According to DFT-LDA, a neutral Ti-on-Al antisite (13-fold site) in Ti6Ir7Al16 in Fm-3m (29-atom cell, from the pure elements) (remark: doubtful: it includes the strain energy of another functional's geometry) has an energy of formation of -0.21 eV.
According to MACE-MPA-0 (machine-learned potential), a neutral O vacancy (next to 2 Zr) in ZrNbO4 in P-4m2 (24-atom cell, from the pure elements) has an energy of formation of 5.34 eV.
At the DFT-LDA level, a neutral selenium-on-antimony antisite (SeSb) in Sb3AsSe3 in R3m, No. 160 (28-atom cell, μ_i = μ_i(pure element)) (remark: doubtful: it includes the strain energy of another functional's geometry) shows an energy of formation of 0.39 eV.
At the r²SCAN level, the neutral lead vacancy (VPb) in tetragonal PbTiO3 (in-plane strain: +2% biaxial, plane: (001), cell size: 40 atoms, μ_i = μ_i(pure element)) shows an energy of formation of 5.11 eV.
At the GGA-PBEsol level, a neutral Si-on-Pt antisite (site 1 of 4) in Zr3TiPt4Si4 in Pm (24-atom cell, from the pure elements) shows an energy of formation of 2.10 eV.
At the PBE+D3(BJ) level, the neutral phosphorus vacancy (VP) (site 1 of 3) in Ga5AlP3As3 in Pm, No. 6 (24-atom cell, μ_i = μ_i(pure element)) (remark: doubtful: it includes the strain energy of another functional's geometry) shows an energy of formation of 3.63 eV.
According to vdW-DF-C09, a neutral nickel-on-tantalum antisite (NiTa) in TiTaNi4 in F-43m, No. 216 (24-atom cell, μ_i = μ_i(pure element)) (remark: doubtful: it includes the strain energy of another functional's geometry) has an energy of formation of 0.06 eV.
According to GGA-PBEsol, neutral interstitial fluorine (F_i) in ordered Sn0.5Ge0.5 in F-43m, No. 216 (32-atom supercell, Sn-rich conditions) (remark: doubtful: it includes the strain energy of another functional's geometry) has an energy of formation of -2.13 eV.
At the DFT-LDA level, a neutral C vacancy in VBC in P-6m2 (36-atom cell, from the pure elements) shows an energy of formation of -0.53 eV.
According to vdW-DF-cx, a neutral molybdenum self-interstitial (Mo_i) in 2H-MoS2 (24-atom supercell, S-rich conditions) (remark: doubtful: it includes the strain energy of another functional's geometry) has an energy of formation of 5.66 eV.
At the WC level, a neutral germanium-on-silicon antisite (GeSi) (site 5 of 5) in ordered Ge0.5Si2.5N4 in Pm, No. 6 (28-atom cell, μ_i = μ_i(pure element)) (remark: doubtful: it includes the strain energy of another functional's geometry) shows an energy of formation of 2.83 eV.
According to DFT-LDA, the neutral silicon vacancy (VSi) in ordered Sn0.25Si0.25Ge0.5 in P-4m2, No. 115 (32-atom cell, μ_i = μ_i(pure element)) has an energy of formation of 2.20 eV.
According to MACE-MPA-0+D3(BJ) (machine-learned potential), a neutral Mg vacancy (site 1 of 3) in Mg6CdZnO8 in P4/mmm (32-atom cell, from the pure elements) has an energy of formation of 5.80 eV.
According to rSCAN, a neutral palladium-on-platinum antisite (PdPt) in L12 Pd3Pt (32-atom supercell, Pd-rich conditions) (remark: doubtful: it includes the strain energy of another functional's geometry) has an energy of formation of 0.02 eV.
At the PET-OMat-S (machine-learned potential) level, a neutral selenium-on-sulfur antisite (SeS) in CdZnSSe in Pmc21, No. 26 (32-atom cell, μ_i = μ_i(pure element)) shows an energy of formation of 0.10 eV.
At the PW91 level, a neutral hafnium self-interstitial (Hf_i) in MgHfTa2O8 in C2, No. 5 (24-atom cell, μ_i = μ_i(pure element)) (remark: doubtful: it includes the strain energy of another functional's geometry) shows an energy of formation of 3.11 eV.